Calculated properties

- rhombohedral FeF3 (space group R-3c): HSE calculated direct gap Eg^dir 5.46 eV
- Mo2TeBr5 (space group #12): HSE calculated direct gap Eg^dir 2.17 eV